Simulation summary

crystal	space group	system	method	remark	result
zinc blende Si0.5Ge0.5	No. 216	Fe replacing Si, an ordered alloy, charge 0, spin 2, about C3v symmetry, nucleus: Ge with 3 Si at 2.38 to 2.41 Å and 1 Fe at 2.43 Å, 2.43 Å from the atom with the most spin, mean of 3 alike	r²SCAN on HSE06 geometries	a mean over unlike nuclei or directions	net spin on the atom (in its Voronoi cell) 0.085 electrons
amorphous InGaZnO_x (In/Ga/Zn molar ratio 5/1/6)	-	O atom (bonded to 1 In and 3 Zn; 3.72 Å from the defect) at interstitial H (charge +1; as a hydroxyl; nearest metals Zn at 2.4 Å, Zn at 2.4 Å, In at 2.6 Å, Ga at 2.7 Å and In at 2.9 Å)	HSE06 on r²SCAN geometries	such values missed their lab check; a learned potential made the glass	quadrupole coupling C_Q of ¹⁷O 1.44 MHz
amorphous InGaZnO_x (In/Ga/Zn molar ratio 1/2/1)	-	Zn atom (bonded to 4 O; 3.16 Å from the defect) at interstitial H (charge -1; as H on metal; nearest metals Ga at 1.6 Å, Zn at 2.1 Å, In at 2.8 Å, Zn at 3.0 Å and Zn at 3.2 Å)	HSE06 on r²SCAN geometries	such values missed their lab check; a learned potential made the glass; usually not the lowest form at this charge	quadrupole coupling C_Q of ⁶⁷Zn 30.6 MHz
α-alumina	No. 167	Mo interstitial, charge +1, spin 1/2, about Ci symmetry, nucleus: O with 4 Al at 1.87 to 2.17 Å and 1 Mo at 2.12 Å, 2.12 Å from the atom with the most spin, mean of 2 alike	HSE06	-	principal ¹⁷O hyperfine value (smallest in size) 3.81 MHz; principal ¹⁷O hyperfine value (middle in size) 4.93 MHz; principal ¹⁷O hyperfine value (largest in size) -12.1 MHz; core-polarization part of the isotropic ¹⁷O hyperfine coupling 3.19 MHz
unpassivated silicon (100) in the p(2×2) tilted-dimer structure	-	Cl atom (in ClMoO2; bonded to Mo) of reacted MoO2Cl2 (split into ClMoO2 (on Si) and Cl (on Si)), at a coverage of 0.85/nm²	r²SCAN ΔSCF on r²SCAN+rVV10 geometries	its lab check passed, but had no case like this; other products may be lower	core-level Cl 2p3/2 binding energy (from the vacuum level of the adsorbate-free surface, calibrated to one measured line) 203.88 eV
clean 4H-SiC(11-20) surface	-	Cl atom (bonded to Si of the surface) of reacted BCl3 (split into BCl2 (on C and Si) and Cl (on Si)), at a coverage of 0.93/nm²	PBEsol ΔSCF on r²SCAN+rVV10 geometries	its lab check passed, but had no case like this; other products may be lower	core-level Cl 2p3/2 binding energy (from the vacuum level of the adsorbate-free surface, calibrated to one measured line) 204.21 eV
amorphous In-Zn oxide (In:Zn = 1:5)	-	O atom (bonded to 1 In and 3 Zn; 2.75 Å from the defect) (the lower in coupling of 2 such) at an O vacancy holding two H (charge 0; as two H on metals; the missing O was bonded to 4 Zn; nearest metals Zn at 1.9 Å, Zn at 1.9 Å, Zn at 2.3 Å, Zn at 2.4 Å and Zn at 3.1 Å)	HSE06 on r²SCAN geometries	such values missed their lab check; a learned potential made the glass	quadrupole coupling C_Q of ¹⁷O -2.61 MHz
oxidation of the Si-Si bond of a cluster-model native oxide of silicon, SiH(OSiH3)2-SiH3, by H2O2 with added HCl in water	-	3 more explicit waters, c(etchant) = 1 mol/L, etchant preassembled, oxidation in one step	LC-ωPBE-D3(BJ)/SMD//B3LYP-D4	this method missed its lab check; the change with temperature is unreliable	log10 of the Eyring rate per bond in s⁻¹ (80 °C, 1 mol/L of preassociated etchant) -8.2
amorphous SiO2 terminated with 2.1 OSiMe3 and 2.1 OH per nm²	-	C atom (in C11H20O2; bonded to O and 2 C, and to C of the surface) of reacted 2,2,6,6-tetramethyl-3,5-heptanedione (enol) (turned into C12H23O2 (with CH3 from the slab, on Si)), at a coverage of 0.69/nm²	PBEsol ΔSCF on r²SCAN+rVV10 geometries	its lab check passed, but had no case like this; one small patch, and a learned potential made the glass; the surface is metastable, as it has a lower form; other products may be lower	core-level C 1s binding energy (from the vacuum level of the adsorbate-free surface, calibrated to one measured line) 291.13 eV
diffusion of the pair of substitutional Pd and a vacancy on Ni sites along the Σ3 (112)[1-10] symmetric tilt grain boundary in CsCl-type NiAl	-	-	r2SCAN	not checked against measurements; a path might leave an antisite behind; a lower path may exist	migration barrier (along [11-1]) 2.73 eV; migration barrier in the easiest direction minus the bulk's -0.19 eV; migration barrier in the easiest direction minus the bulk's, plus the segregation energy -0.47 eV
Zn solute atom in the Σ7 (321)/[-111] symmetric tilt GB in face-centred cubic Rh	-	area per solute atom of 0.81 nm²	PBEsol	only its sign in r2SCAN was checked against measurements	Rice-Wang change in the work of separation per solute atom (negative if embrittling) (solute at its most stable site on either fracture surface) -0.91 eV
hydroxylated anatase TiO2(001) (4.7 terminal OH nm⁻²)	-	reaction O-H* + GaMe3 → O-GaMe2* + CH4 (first ligand exchange), lateral cell area of 1.28 nm²	RPBE//r²SCAN+rVV10	not checked against measurements	adsorption energy before reaction (negative if bound) 0.01 eV; reaction energy (from the separated reactants to the separated products) -1.08 eV; reaction energy (from the separated reactants to the separated products, at the best site found) -1.34 eV; reaction energy (from the separated reactants to the adsorbed products, before desorption) -0.93 eV; desorption energy of the gaseous product -0.15 eV
h-boron nitride	-	O replacing N neighboring Si replacing B, at the measured lattice, charge +1, spin 1/2, about Cs symmetry, nucleus: Si with 2 N at 1.68 Å and 1 O at 1.75 Å, part of the defect and with the most spin	HSE06	the isotropic part lacks core polarization	isotropic ²⁹Si hyperfine coupling a -1094 MHz; axial ²⁹Si hyperfine coupling b (A∥ = a + 2b) -62.4 MHz
zinc and silicon co-doped GaN, hexagonal BN-like polymorph with planarity enforced, 16.7% and 16.7% of cation sites respectively	-	epitaxially strained to the (0001) plane of the wurtzite phase at -2% biaxial strain, single Ga32Zn8Si8N48 SQS	r²SCAN+rVV10	not checked against measurements	lattice constant a 3.085 Å; lattice constant c 5.363 Å
interstitial Cl atom beneath the Mo3Si(110) surface with Si termination	-	Cl: 1.5 at./nm², strongest-binding site 2.15–4.3 Å deep	BEEF-vdW on rescaled rev-vdW-DF2 geometries	the same calculation in rev-vdW-DF2 missed its lab check on pure metals	absorption energy (Cl taken from gaseous HCl minus ½ H2, negative if exothermic) 7.55 eV; energy relative to Cl on the surface 8.45 eV
tetragonal (P42/nmc) HfO2 with Ca on 3.12% of the cation sites and Mo on 3.12% of the cation sites	-	stress-free, one quasi-random Hf30CaMoO64 cell	PBEsol	the same calculation in r2SCAN+rVV10 missed its lab check	energy relative to the polar Pca21 phase 43.1 meV per formula unit
amorphous In-Ga mixed oxide with a molar In-to-Ga ratio of 1:5	-	Ga atom (neighbours O at 1.78, 1.83, 1.87 and 1.88 Å; nearest metal Ga at 2.98 Å; 7.32 Å from the defect) at an O vacancy holding one H (charge 0; as H on metal; the missing O was bonded to 3 Ga; nearest metals Ga at 1.9 Å, Ga at 1.9 Å, Ga at 2.5 Å, Ga at 3.3 Å and Ga at 3.5 Å)	LAK on r²SCAN geometries	not checked against measurements; a learned potential made the glass; the isotropic part lacks core polarization; this form is never the stable one in HSE06	isotropic ⁶⁹Ga hyperfine coupling 54.8 MHz; principal ⁶⁹Ga hyperfine value (smallest in size) 51.4 MHz; principal ⁶⁹Ga hyperfine value (middle in size) 51.6 MHz; principal ⁶⁹Ga hyperfine value (largest in size) 61.5 MHz
reaction Si2H6* + F* → SiH3SiH2* + HF* on Si-terminated IrSi(011) (axes b < a < c) precovered with 5.1 F per nm²	-	lateral cell area: 1.57 nm²	rev-vdW-DF2	this method missed its lab check on clean surfaces' barriers; an adsorbed state may be short-lived; it may split as it lands; the surface itself rearranges; the layer rearranges into a higher form than its reference, and a lower one may exist; the barrier may be too high, as the path starts above the reactants' lowest state; the saddle has no imaginary mode on a rigid slab; DFT didn't follow the whole path	activation barrier from the separately adsorbed reactants 0.79 eV
Sn in place of one Ni atom 5.2 Å below the ferromagnetic Ni(100) surface	-	-	r²SCAN+rVV10 on rescaled rev-vdW-DF2 geometries	the same calculation in rev-vdW-DF2 missed its lab check on pure metals	substitution energy (Sn taken from solid α-Sn, Ni returned to ferromagnetic solid Ni) 0.09 eV
wurtzite aluminum nitride	No. 186	P replacing N, total magnetization (μB): 1 for q = +3, 0 for q = +2	r2SCAN	the same atoms are lower as another defect; one charge would lose its carrier to a band; such values missed their lab check	emission width at 0 K (electron capture at charge +3) 0.56 eV
non-defective Ga–O bond near the interface of amorphous SiO2 on the β-Ga2O3(-201) surface	-	0.0 Å into the β-Ga2O3 from interface 1, total charge 0, reaction: Ga-O + HCl → Ga-Cl + H-O	r²SCAN + harmonic transition-state theory	one path at one site in one model; the bonds that change differ from those named; only H's modes are counted; no tunnelling; not checked against measurements	kinetic isotope effect on the forward rate, hydrogen over deuterium (at 125 °C) 2.7; kinetic isotope effect on the forward rate, hydrogen over deuterium (at 400 °C) 2.0; kinetic isotope effect on the reverse rate, hydrogen over deuterium (at 125 °C) 4.7; kinetic isotope effect on the reverse rate, hydrogen over deuterium (at 400 °C) 2.6
gas-phase abstraction from SiF4 by SiCl3 to form SiF3 and SiCl3F	-	-	PBE0-D3(BJ)//ωB97X-D3(BJ)	-	reaction enthalpy at 298 K 39.6 kJ/mol
three-step thermal ALD process for MoSi2 with a MoOCl4 dose, a SiH4 dose and a H2 dose, in that order, on Mo/Si-terminated tetragonal MoSi2(110)	-	doses: 10 Pa for 2 s then 100 Pa for 10 s then 100 Pa for 10 s, with 5 s purges	a mean-field microkinetic model on rev-vdW-DF2 (worse than guessing on published processes)	this model missed its lab check; some by-products' volatility is assumed; no growth of MoSi2, with solid SiO2 favoured; that may be false, as this functional puts deposition too far uphill	net Mo growth per cycle (100 °C) 0.00 atoms/nm²; net Si growth per cycle (100 °C) 0.00 atoms/nm²; net Mo growth per cycle (200 °C) 0.00 atoms/nm²; net Si growth per cycle (200 °C) 0.00 atoms/nm²
amorphous InGaZnO_x (In/Ga/Zn molar ratio 1/1/2)	-	O atom (neighbours Ga at 1.94 Å (which has 4 O), In at 2.10 Å (5 O), In at 2.16 Å (6 O); 1.68 Å from the defect) at an O vacancy (charge +2; the missing O was bonded to 4 In; nearest metals In at 2.3 Å, In at 2.4 Å, In at 2.4 Å, Zn at 2.8 Å and In at 3.3 Å)	LAK with a full core hole on r²SCAN geometries	such values missed their lab check; a learned potential made the glass; includes a lasting rearrangement of the glass	shift of the onset of the O K-edge absorption (relative to the same atom without the defect) -0.72 eV; shift of the centroid of the O K-edge absorption (relative to the same atom without the defect) -0.29 eV
a bilayer of HfSSe (S-Hf-Se from the bottom) on SnS2 in AbC BaC stacking	-	sites lettered from the bottom, anions in capitals, strained to a common lattice	r²SCAN+rVV10	not checked against measurements	energy relative to AbC AcB stacking -11.11 meV per unit cell; interlayer spacing between the facing atomic planes 3.048 Å; electrostatic potential step (vacuum above minus below) -35.8 mV; interlayer shear mode of rigid layers 16.6 cm-1; interlayer breathing mode of rigid layers 31.2 cm-1; electron transfer from the lower layer to the upper -0.78 ×10¹² cm⁻²
amorphous In-Zn mixed oxide with a molar In-to-Zn ratio of 1:2	-	O atom (bonded to 2 In and 1 Zn; to 2 In and 2 Zn without the defect; 2.63 Å from the defect) at an O vacancy holding one H (charge +1; as H on metal; the missing O was bonded to 3 In and 2 Zn; nearest metals Zn at 1.9 Å, In at 2.1 Å, In at 2.5 Å, In at 2.7 Å and Zn at 2.7 Å)	r2SCAN	such values missed their lab check; a learned potential made the glass	quadrupole coupling C_Q of ¹⁷O 4.45 MHz; field-gradient asymmetry η 0.59
amorphous Al3O3N network	-	reaction Al-O + H2 → Al-H + H-O of one molecule with one Al-O bond, one representative bond, length 1.79 Å, reacting Al center with 2 O and 2 N neighbors, departing O with 3 Al at 119° and 139° relative to the bond	r²SCAN+rVV10	barely checked against measurements; a learned potential made the glass; other bonds change too; probably about 0.2 eV too low, to judge by coupled cluster on molecules; the search is unsure in glasses with a metal; includes the molecule's move from another atom, where it may react more easily; the attacked bond doesn't fully break	activation barrier (from the molecule's lowest state beside the bond) 1.63 eV
(0001) face of wurtzite-structure ZnO after hydroxylation, carrying 5.6 OH bridges per nm²	-	surface O atom (bonded to 2 H and Zn; donating an H bond to O; 0.6 Å above the adsorbate-free surface's top heavy atom) beside intact adsorbed acetylacetone (enol), at a coverage of 0.92/nm²	r²SCAN ΔSCF on r²SCAN+rVV10 geometries	the slab has an unscreened polarization field; at best metastable, as a reacted form is lower; a bond of the surface opens	final-state (screening) part of the O 1s shift (relative to the substrate's own line) 1.76 eV
amorphous Ga-Zn mixed oxide with a molar Ga-to-Zn ratio of 1:2	-	Zn atom (bonded to 5 O; 3.61 Å from the defect) at an O vacancy holding one H (charge +1; as H on metal; the missing O was bonded to 1 Ga and 3 Zn; nearest metals Zn at 1.8 Å, Zn at 1.9 Å, Zn at 2.8 Å, Ga at 3.0 Å and Zn at 3.2 Å)	r2SCAN	not checked against measurements; a learned potential made the glass; includes a lasting rearrangement of the glass; without the cell's charged background, about 0.2 eV higher per unit of positive charge; with the core hole its sign may differ	initial-state Zn 1s binding-energy shift (relative to its element's mean in the defect-free film) -0.59 eV; initial-state Zn 1s binding-energy shift (relative to the same atom without the defect) -0.02 eV
a free-standing (110) film of 6 cation layers cut from rutile (P42/mnm) GeO2	-	2×1 cell, bare, doped with 2 Y for Ge and 1 O vacancy per 36 Å² cell, dopants in the second cation layer	PBEsol on r²SCAN+rVV10 geometries	not checked against measurements	solution energy (taking up bixbyite Y2O3 and giving off rutile GeO2) 1.075 eV per Y; change on doping in the vacuum-level step (face near the dopants minus far face) -0.42 eV
gas-phase oxygen transfer Ir(Me-amd)(CO)2 + N2O → IrO(Me-amd)(CO)2 + N2	-	Me-amd: N,N'-dimethylacetamidinate	r²SCAN-D4//ωB97X-D3(BJ)	the same calculation in ωB97M-V missed its lab check on transition metals' reaction enthalpies	reaction enthalpy at 298 K -7.0 kJ/mol
monoclinic HfO2	P21/c	P on O's site, threefold O site, charge +1, P relaxed off the site, like an interstitial beside a vacancy	HSE06	-	on-site force constant of P (softest direction) 10.9 eV/Å²; on-site force constant of P (intermediate direction) 15.1 eV/Å²; on-site force constant of P (stiffest direction) 28.3 eV/Å²